First-principles data

baddeleyite (zirconium oxide), S atom occupying an O lattice site (S_O), charge -1, spin 1/2, on the O site with 3 Zr at a mean 2.09 Å, about C1 symmetry, nucleus: Zr with 7 O at 2.06 to 2.30 Å, 5.63 Å from the atom with the most spin / DD-PBE0 on HSE06 geometries (remark: hardly checked against measurements for such a metal; the orbital term is left out, and may be large; the isotropic part lacks core polarization) / axial ⁹¹Zr hyperfine coupling b (A∥ = a + 2b) 0.32 MHz
hafnium zirconate (HfZrO4) (Pc), Al–Ga defect pair (Al_Hf–Ga_Hf), polar orthorhombic phase, Hf and Zr in alternate (001) planes, charge -1, spin 1/2, about C1 symmetry, nucleus: Zr with 7 O at 2.02 to 2.31 Å, 2.22 Å from the atom with the most spin / r2SCAN on HSE06 geometries (remark: this charge is never the stable one; the isotropic part lacks core polarization; in a test radical the isotropic part was over 25% off the all-electron value) / axial ⁹¹Zr hyperfine coupling b (A∥ = a + 2b) -0.54 MHz
hafnium dioxide (HfO2) (Pca2_1), Si–Zr defect pair (Si_Hf–Zr_Hf), charge -1, spin 1/2, about C1 symmetry, nucleus: Zr with 7 O at 2.06 to 2.26 Å, part of the defect, 3.26 Å from the atom with the most spin / PBEsol on HSE06 geometries (remark: the electron may be partly the host's own; the isotropic part lacks core polarization) / axial ⁹¹Zr hyperfine coupling b (A∥ = a + 2b) 0.23 MHz